Simulation summary

At the transition-state theory on optB88-vdW//r2SCAN+rVV10 level, H2 adsorbed on a full inhibitor layer of butylphosphonic acid (bound by BuPO3H2 + OH* → PC4H10O3* + H2O; 3.4 per nm²) on a-TiO₂ (4.1 OH/nm²) (at a gas pressure of 10 Pa, in a 1.46 nm² simulation cell) (remark: r2SCAN+rVV10 missed its lab check on layers' densities and losses; one patch of a glass that a learned potential made) shows a log10 of the fractional coverage of physisorbed or chemisorbed intact molecules in equilibrium with the gas at 250 °C, not counting reactions of -6.5.